Simulation summary

1. BeCdGe2As4 (I-4), uniaxial strain ε = +1% along [001]: GGA-PBEsol calculated bandgap 0.28 eV
2. HgPb2Cl4 (C2/m), keeping the HgPb2Br4 lattice: HSE06 calculated bandgap 2.86 eV
3. LaCoAl5 (P4/mmm), at 6 GPa: M11-L calculated bandgap 0.00 eV
4. B2NAs (I-42d), keeping the B2NP lattice: GGA-PBEsol calculated bandgap 2.01 eV
5. Ir2ZnGa (P4/mmm), keeping the Ir2ZnAl lattice: r²SCAN calculated bandgap 0.00 eV
6. KBrCl2 (R-3m): GGA-PBEsol calculated bandgap 2.15 eV
7. LiSbO2 (C2/c): PBEsol+D3(BJ) calculated bandgap 2.20 eV
8. IrPt (I41/amd): HSE03 calculated bandgap 0.00 eV
9. WTeO6 (R-3): evGW0@r2SCAN calculated bandgap 3.75 eV
10. Mg3Cd2HgS6 (P3m1): B3LYP calculated bandgap 2.41 eV
11. Ba3HfSnPbO9 (P3m1): PBE0+SOC calculated bandgap 3.75 eV
12. Tl2NaInF6 (I4/m): LDA calculated bandgap 3.85 eV